Computed values

LDA (VWN) predicts that CdI2-type iridium ditelluride (+2.25% uniaxial strain along [11-20]) has a density of states within about 0.2 eV of the Fermi level of 0.573 states/eV per atom and a mean Fermi velocity of 5.933 10⁵ m/s.
DFT (LDA) gives a sheet of hafnium ditelluride (remark: without LO-TO splitting) a top optical phonon of 184 cm-1.
PET-MAD-S 1.6 (machine-learned potential) predicts that trigonal Sn2SiGe3 [No. 156] has an energy of formation of 0.08 eV/atom.
MACE-MPA-0 (machine-learned potential) predicts that BeCdZnSe3 [P3m1] has a bulk modulus of 56 GPa.
PET-OMat-S (machine-learned potential) gives monoclinic Ta2NbVO10 [No. 6] a lowest optical phonon at the zone centre (negative if imaginary) of -74.81 cm⁻¹.
DFT-PBEsol predicts that hexagonal HfWN2 [No. 187] (-1.2% uniaxial strain along [0001]) has a lattice constant a of 2.928 Å, a lattice constant c of 5.781 Å, a density of 15.10 g/cm³, a mean distance to the nearest neighbour of 2.185 Å, a shortest distance from W to its first shell of neighbours of 2.145 Å and a longest distance from W to its first shell of neighbours of 2.145 Å.
DFT (LDA) predicts that monoclinic NbS2Cl2 [No. 12] (-2.4% uniaxial strain along [100], other dimensions held) (remark: doubtful) has a hole mass (harmonic mean over directions) of 1.861 m_e.
PET-OMAD-S (machine-learned potential) predicts that trigonal GaAlBN3 [No. 156] has a volume of 9.3 Å³/atom.
DFT-r2SCAN gives orthorhombic Zr2IrRuNi2Si4 [No. 21] a volume of 14.5 Å³/atom.
DFT (LDA) predicts that cubic ordered Cd0.5Hg0.5Ni2O4 [No. 216] has a volume of 10.5 Å³/atom.
GFN1-xTB (tight binding) gives orthorhombic TaW2MoS8 [No. 25] (-3% uniaxial strain along [100], other dimensions held) a density of states within about 0.4 eV of the Fermi level of 0.361 states/eV per atom, an energy relative to the unstrained cell of 9.672 meV/atom and a uniaxial stress, positive in tension of -6.446 GPa.
DFT-PBEsol gives monoclinic ScCu2InO4 [No. 12] (+1.5% uniaxial strain along [001]) (remark: doubtful) a hole mass (harmonic mean over directions) of 3.751 m_e.